Compound; Space group; Case; Method; Distance between As and its 5th closest C neighbour [Å]; Bond-stretching force constant k between As and its 5th closest C atom [eV/Å²]
cubic C; Fd-3m, cubic; point defect As_i, q = +1, 2 unpaired spins; r2SCAN meta-GGA; 2.04; 4.7